Simulation summary

Compound  Space group  Functional  min. Li–1NN distance [Å]  Longest Li–neighbour distance in the first coordination sphere [Å]
LiNb₃O₈  Cm  r2SCAN  1.874  2.164